Calculated properties

TASK predicts that a Ga vacancy near the interface of Si₃N₄ on the polar faces of Al₀.₂₅Ga₀.₇₅N (5.8 Å deep in Al₀.₂₅Ga₀.₇₅N, measured from interface 1 (metal-polar (0001) face of Al₀.₂₅Ga₀.₇₅N against Si₃N₄), 4 N neighbours) (remark: one site in one model; the defect moves or rebonds away from this site; a broken-symmetry spin state; the same calculation in HSE06 missed its lab check) has a disproportionation energy U_eff for 2 D^q → D^(q+1) + D^(q−1), q = +2 of -0.40 eV and a disproportionation energy U_eff for 2 D^q → D^(q+1) + D^(q−1), q = +1 of 0.02 eV.

r2SCAN ΔSCF gives an O atom (neighbours In at 2.10 Å (which has 5 O), In at 2.16 Å (5 O), In at 2.20 Å (5 O), In at 2.62 Å (6 O); 2.66 Å from the defect) at an O vacancy holding one H (charge +1; as H on metal; the missing O was bonded to 2 In and 2 Zn; nearest metals Zn at 2.0 Å, In at 2.1 Å, Zn at 2.1 Å, In at 2.5 Å and Zn at 2.9 Å) in amorphous In-Zn oxide (In:Zn = 1:2) (remark: not checked against measurements; a learned potential made the glass; without the cell's charged background, about 0.2 eV higher per unit of positive charge) an O 1s binding energy relative to the average for oxygen in the defect-free film of -0.06 eV.

r2SCAN+rVV10 gives the reaction O-SiMe(OMe)2* + H2O → O-SiMe(OH)(OMe)* + MeOH (co-reactant's ligand exchange; following O-H* + SiMe(OMe)3 → O-SiMe(OMe)2* + MeOH; the grafted Si is bonded to one O of the surface) on α-cristobalite SiO₂(101) surface with 4.9 single silanol groups/nm² (lateral cell size 1.63 nm²) a top of the slab's occupied states referenced to vacuum after the step once any gaseous product has left of -7.31 eV, a vacuum-referenced LUMO level of the slab after the step and desorption of any gaseous product of -1.43 eV and an outward dipole of the supercell after the reaction and removal of any gaseous by-product, minus that of the pre-reaction surface of -0.47 e Å.

r2SCAN predicts that AlN (P63mc) with Ge on 6.25% of the Al sites (3.0×10²¹ cm⁻³) (periodic array of neutral dopants, at the undoped r2SCAN lattice) (remark: not checked against measurements) has an average relative change in lattice parameter for an unconstrained cell of 0.611 %, a c-axis strain ε_c for an unconstrained cell of 0.943 %, a basal-plane strain upon cell relaxation of 0.445 %, a linear lattice strain per unit dopant concentration of 2.03 Å^3 and a calculated band gap change due to dopant-induced lattice strain alone of -0.141 eV.

HSE06 gives a Hf_Mg center in MgO (magnesium oxide) (charge 0, spin 1, about C2h symmetry, nucleus: Mg with 6 O at 2.10 to 2.18 Å, 2.95 Å from the atom with the most spin, mean of 2 alike) an e²qQ/h for ²⁵Mg of -2.46 MHz, a quadrupole asymmetry parameter of 0.29, a N↑ − N↓ in the atom's Voronoi cell of 0.044 electrons, a spin-up minus spin-down s occupation in the atom's PAW sphere of 0.002 electrons, a p-orbital spin population in the atom's PAW sphere of 0.002 electrons and a d-projected spin magnetization within the atom's PAW sphere of 0.003 electrons.

PBE0-D3(BJ)//ωB97X-D3(BJ) predicts that the gas-phase ion-pair formation e⁻ + Hf(OMe)4(PMe3) → Hf(OMe)3(PMe3)⁺ + OCH3⁻ + e⁻ (remark: not checked against measurements) has a thermodynamic energy threshold E_thr at 0 K of 7.29 eV.

transition-state theory on r2SCAN+rVV10 gives a single Au adatom on Au(111) at +3% biaxial strain (remark: not checked against measurements) a jump rate per path along the easiest diffusion direction at 25 °C of 2e+09 s⁻¹, a jump rate per path along the easiest diffusion direction at 100 °C of 7.7e+09 s⁻¹ and a jump rate per path along the easiest diffusion direction at 250 °C of 3.6e+10 s⁻¹.

LAK ΔSCF on r2SCAN geometries predicts that an O atom (bonded to 3 Hf at 2.05 to 2.11 Å; 2.5 Å from the defect's centre; 3.3 Å into the monoclinic HfO2(001) from the electrode's outer plane) at interstitial O (0.9 Å outside the electrode's outer plane) in a stack of monoclinic HfO2(001) between TiN(111) electrodes (remark: atoms' shifts narrowly missed their lab check; one small model of the interface; the shift's zero is unsure by a few tenths of an eV) has an O 1s core-level binding-energy shift ΔE_B from the mean peak position 3 to 5.5 Å from the metal in monoclinic HfO₂(001) with the defect absent of -0.17 eV.

r2SCAN gives an O vacancy with added H and F near the interface of orthorhombic Hf0.5Zr0.5O2(100) on amorphous SiO2 (d = 0.3 Å from interface 1, in the o-Hf₀.₅Zr₀.₅O₂ region) (remark: one site in one model; not checked against measurements) an energy released on binding free H and F atoms, with the system held at charge +2 throughout of 7.45 eV, an energy released on binding free H and F atoms, with the system held at charge +1 throughout of 7.20 eV, an energy released on binding free H and F atoms, with the system held at charge 0 throughout of 8.06 eV, an energy released on binding free H and F atoms, with the system held at charge -1 throughout of 7.90 eV, an energy released on binding free H and F atoms, with the system held at charge -2 throughout of 7.99 eV and a binding energy (positive if bound) relative to a free H atom and a free F atom (Fermi level at the VBM of orthorhombic Hf0.5Zr0.5O2) of 7.45 eV.

r2SCAN + T-matrix and Boltzmann transport predicts that an Auᵢ center in GaAs (gallium arsenide) (N_defect = 1e20 cm^-3, charge state +1, free-carrier scattering omitted) (remark: this method missed its lab check on dopants that give free carriers; the defect's scattering is probably a little low) has a LTC at room temperature with the defect modelled as massless and altering only the interatomic force constants of 19.6 W m-1 K-1.

PBEsol ΔSCF on r2SCAN+rVV10 geometries gives a Hf atom (bonded to 4 N, and to Cu of the surface) of intact adsorbed Hf(NEtMe)4 on clean Cu(111) (adsorbed at a surface density of 0.67 × 10¹⁴ per cm²) (remark: not checked against measurements; less sure for a transition metal in a compound) a core-level Hf 4f7/2 binding-energy shift (relative to Hf bonded to 4 N in gaseous Hf(NEtMe)4, after adding the adsorbate-free surface's work function) of 0.35 eV.

TASK predicts that near-interface Zn_Al in an a-Al₂O₃/a-InGa₃Zn₂O₈ stack (1.3 Å deep in the a-Al₂O₃ layer measured from interface 2, bonded to 4 O) (remark: one site in one model; one charge is only metastable; the glass itself may hold the carrier; involves a charge at which the stack's own anions bond to each other; a charge may be bound only by the small cell; the same calculation in HSE06 missed its lab check) has a thermodynamic transition level ε(+1/0) relative to the valence band maximum of amorphous InGa₃Zn₂O₈ of -0.74 eV.

HSE06 gives the N_O substitutional defect near the SiO₂/GaN interface, polar-face model (interface 2 between GaN (N face, (000-1)) and amorphous SiO₂, 6.0 Å into the SiO₂, 2 Si nearest neighbours) (remark: one site in one model) a total spin magnetisation in charge state 0 of 1 μ_B, a N–Si bond length, the shortest bond of the N atom, in charge state 0 of 1.711 Å, a Q(N) from IAO analysis, charge state 0 of -0.80 e and a highest Hirshfeld atomic spin density, on N, q = 0 of 0.77 μ_B.

ωB97M-V/SMD//B3LYP-D4 with no outer waters and a literature proton hydration energy gives the aqueous equilibrium [Hf(C6H4O2)2(H2O)3] ⇌ [Hf(C6H4O2)2(OH)(H2O)2]⁻ + H⁺ (ligand, in any protonation state: catecholate) (remark: this method missed its lab check; the method's mean absolute error on like measurements is 4.1 log units) an acid ionization constant (pK_a) at 25 °C of 2.0 and a standard Gibbs free energy change for the reaction at 25 °C of 11.6 kJ/mol.

PBEsol predicts that a single W adatom on Rh(111) with both in-plane lattice constants reduced by 1.5% has an adatom–Rh bond length (shortest) at the lowest-barrier diffusion transition state of 2.24 Å, an adatom z coordinate at the saddle point of the easiest hop, with the clean surface's topmost atom at z = 0 of 1.69 Å, a Bader charge at the saddle point of the lowest-barrier hop of 0.71 e and an abs(m_s) of the adatom from Hirshfeld partitioning, saddle point of the lowest-barrier hop of 0.00 μ_B.

rev-vdW-DF2 predicts that the surface reaction Al(CH₃CH(CH₂)CH₃)Cl₂(ads) → Al(CH₃CH(CH₂)CH₃)Cl(ads) + Cl(ads) on RuAl(110) with Al/Ru termination has a length of the breaking Al-Cl bond in the transition state of 2.69 Å, a ν‡ (magnitude of the imaginary frequency, fixed slab) of 101 1/cm, a net Bader charge of the adsorbate at the transition state of -0.05 e and a zero-point energy correction to the forward activation energy of -0.01 eV.

TASK predicts that interstitial H near the interface of SiO2 on the polar faces of 4H-SiC (model 3) (3.1 Å into the amorphous SiO2 from interface 1, the Si face, (0001), of 4H-SiC against SiO2, bonded to 1 O at charge +1, bonded to 1 Si at charge -1) (remark: one site in one model; a metastable level in HSE06; its rebonding leaves an atom further out short of a bond; the defect moves or rebonds away from this site; its depth differs with its charge; the same calculation in HSE06 missed its lab check) has a thermodynamic transition level ε(+1/0) relative to the 4H-SiC valence band maximum of 1.11 eV.

r2SCAN predicts that an Oᵢ center in MoSi₂ (molybdenum disilicide) (I4/mmm, no. 139) (energetically preferred site, O with 2 Si and 2 Mo neighbors) has a minimum O-Si distance of 1.79 Å, a minimum O-Mo distance of 2.05 Å and a distance from O to the nearest ideal Si lattice site of 1.66 Å.

LAK on r2SCAN geometries predicts that an In atom (bonded to 6 O; 3.72 Å from the defect) at an O vacancy holding one H (charge +1; as H on metal; the missing O was bonded to 1 In and 2 Ga; nearest metals Ga at 1.9 Å, Ga at 2.5 Å, In at 2.6 Å, In at 2.9 Å and Ga at 3.6 Å) in amorphous In-Ga oxide (In:Ga = 2:1) (remark: such values missed their lab check, which had only other elements; a learned potential made the glass) has a ¹¹⁵In quadrupolar coupling constant C_Q of 162 MHz.

HSE06 ΔSCF on r2SCAN+rVV10 geometries gives a surface Ti atom (bonded to 5 O, and to N of the adsorbate; 1.5 Å below the adsorbate-free surface's top heavy atom) beside intact adsorbed NEt3 on hydroxylated anatase TiO2(001), with 4.7 terminal OH per nm² (coverage 0.78 per nm²) (remark: the real surface's full reconstruction is left out; its calibration, in a metal, may not carry over; at best metastable, as a reacted form is lower; less sure for a transition metal in a compound) an E_B(Ti 2p3/2) (adsorbate-free surface E_vac = 0, calibrated to one experimental line) of 463.62 eV.

r2SCAN predicts that a Si_2O≡Si• defect near the interface of the Al-doped HfO₂/SiO₂/Si(001) stack (0.4 Å into the Si from interface 4, the lower (001) face of Si against SiO2, total charge 0, reaction: Si• + H2 → Si-H + H) (remark: one path at one site in one model; the released atom ends up bonded, not free; an end point may not be fully relaxed; the path dips below its start; the reactants have a lower arrangement; the same calculation in HSE06 missed its lab check) has an energy of reaction (final minus initial state) of -0.14 eV.

HSE06 gives the Oᵢ–Ti_Hf center in monoclinic hafnium oxide (P2₁/c, no. 14) (charge -1, spin 1/2, about C1 symmetry, nucleus: Hf with 7 O at 2.05 to 2.25 Å, 3.16 Å from the atom with the most spin) (remark: this charge is never the stable one) a N↑ − N↓ in the atom's Voronoi cell of -0.006 electrons and a d-projected spin magnetization within the atom's PAW sphere of -0.006 electrons.

r2SCAN predicts that the V_Ga–Be_Ga center in GaN (gallium nitride) (N↑ − N↓ equivalent to 3 μB at q = -1 and 2 μB at q = -2, higher-lying local minimum at q = -2) (remark: the spin is unsure; from an extrapolated curve; such barriers missed their lab check, and real ones can be far lower) has a classical barrier for electron capture at charge state -1 (configuration-coordinate diagram) of 0.50 eV and a classical hole capture barrier at charge -2 from the configuration coordinate diagram of 0.64 eV.

LAK on r2SCAN geometries predicts that an O atom (bonded to 1 In and 3 Zn; 3.11 Å from the defect) at interstitial H (charge -1; as a hydroxyl; nearest metals Zn at 2.2 Å, Zn at 2.4 Å, In at 2.5 Å, Zn at 2.7 Å and In at 2.7 Å) in amorphous multicomponent oxide with In, Ga and Zn cations in a mole ratio of 5:1:6 (remark: such values missed their lab check; a learned potential made the glass; it may ionize in a larger cell; metals trap two of the electrons, and in HSE06 such forms are almost never as stable as charge +1; the sign means little, as η is near 1) has a C_Q(¹⁷O) of -3.21 MHz.

optB86b-vdW on r2SCAN geometries predicts that Zn diffusion via vacancies in Ta₂N (ditantalum nitride) (P-31m, no. 162) (on the Ta sublattice, in a pair with one Ta vacancy) (remark: not checked against measurements; activation energies built on it missed their lab check) has an in-plane migration barrier, (001) plane of 3.53 eV, an E_m (3D), upper bound of 3.71 eV and a highest saddle-point energy for solute jumps, relative to the most stable solute–vacancy pair of 0.43 eV.

RPBE on r2SCAN+rVV10 geometries gives a shorted capacitor of wurtzite ZnO (0001) between RhAl(110) electrodes (8 cation planes thick, CsCl-type RhAl strained to fit the film, abrupt single-domain model) (remark: the same calculation in HSE06 missed its lab check; the electrode is strained by up to 6.0%; carriers spilled into the film in r2SCAN+rVV10, so barriers and fields reflect a pinned band edge, not the interface) an electron SBH at the interface on the tail side of the polarization vector of -1.01 eV, an electron barrier height for polarization directed toward the interface of 0.08 eV, a hole SBH at the interface on the tail side of the polarization vector of 1.92 eV and a Φ_p (P pointing toward the interface) of 0.83 eV.

PBEsol + Landauer transport predicts that Sn at the Σ7 (321)[-111] symmetric tilt grain boundary in bcc Mo (substituting for Mo, 2.69 solute atoms per nm²) (remark: the same calculation in r2SCAN missed its lab check on pure metals' clean boundaries; may not be converged) has an additional specific resistance due to the solute of 0.157 fΩ m², a RA of 0.895 fΩ m², an average electron reflection coefficient of 52.5 % and a Landauer conductance per unit cross-sectional area of 0.5861 ×10¹⁵ S/m².

PBEsol on r2SCAN geometries gives one impact of a neutral 25 eV Ar atom on bare W(110) plus 14.2 F/nm² (normal incidence (polar angle 0°), impact parameter 0.1 Å to the highest atom (F), 0.08 Å to F 1.6 Å above the top and 1.37 Å to W at the top, slab temperature 0 K, at the force maximum on the projectile) (remark: not checked against measurements; one trajectory, not a mean) a potential energy with respect to the substrate at rest and the projectile at infinite separation of 10.24 eV.

r2SCAN predicts that an In atom (neighbours O at 2.07, 2.09, 2.14, 2.15 and 2.46 Å; nearest metal In at 3.27 Å; 4.1 Å from the defect) at an O vacancy with one H 3.0 Å away (charge 0; as H on metal; the missing O was bonded to 2 Ga and 1 Zn; the metals nearest to the vacant site are Zn at 2.1 Å, In at 2.1 Å, In at 2.5 Å, Ga at 3.2 Å and Ga at 3.6 Å) in amorphous multicomponent oxide with In, Ga and Zn cations in a mole ratio of 2:3:1 (remark: not checked against measurements; a learned potential made the glass; this method's Ga and In couplings were 30 to 70% too small in two measured radicals; the isotropic part lacks core polarization; this form is never the stable one in HSE06) has an isotropic part of the ¹¹⁵In hyperfine tensor of 98.3 MHz, a smallest-magnitude principal value of the ¹¹⁵In hyperfine tensor of 97.8 MHz, a ¹¹⁵In hyperfine interaction along the principal axis of second-strongest coupling of 97.9 MHz and a ¹¹⁵In A-tensor principal value (largest by absolute value) of 99.3 MHz.

r2SCAN gives ZnSe (F-43m) at 6.25% Ga occupancy of the Zn site (1.4×10²¹ Ga atoms per cm³) (periodic dopants in charge state q = 0, undoped lattice parameters from r2SCAN, w/o SOC) (remark: not checked against measurements; its carriers are neither clearly free nor bound) a mean energy of the minority-spin Ga s level in the conduction band (above the valence band edge) of 2.58 eV, a bottom of the minority-spin Ga s level in the conduction band (above the valence band edge) of 2.36 eV, a top of the minority-spin Ga s level in the conduction band (above the valence band edge) of 2.66 eV, a filling of the minority-spin Ga s level in the conduction band of 0.0 % and a share on Ga of the minority-spin Ga s level in the conduction band of 35 %.

HSE06 predicts that a Bi_Sb center in Al₂SbAs (P-4m2, no. 115) (alloy with ordered site occupancies) has an only stable charge state q of 0.00 e.

binary-encounter-Bethe (BEB) theory on G0W0 levels//ωB97X-D3(BJ) predicts that gaseous NbF5(OMe2) (name: (dimethyl ether)pentafluoroniobium) (remark: not checked against measurements) has a total electron-impact ionization cross section at 15 eV of 0.290 Å², a total electron-impact ionization cross section at 20 eV of 3.07 Å², a total electron-impact ionization cross section at 30 eV of 8.42 Å², a total electron-impact ionization cross section at 50 eV of 14.0 Å², a total electron-impact ionization cross section at 70 eV of 16.2 Å² and a total electron-impact ionization cross section at 100 eV of 17.0 Å².